## Si$_2$W (Cmcm, orthorhombic)
r²SCAN results
crystal density: 9.726 g cm⁻³
mean distance to the closest neighbouring atom: 2.586 Å
a: 3.209 Å
unit cell dimension b: 12.28 Å
cell parameter along the c axis: 4.160 Å
mean distance between the tungsten site and the 10 closest atoms: 2.630 Å
lab value: Si2W (tetragonal MoSi2 type, I4/mmm): density 9.88 g/cm³

## RaMnSeO6 (P312), at 6 GPa
GGA-PBEsol results
V/N: 13.3 Å3/atom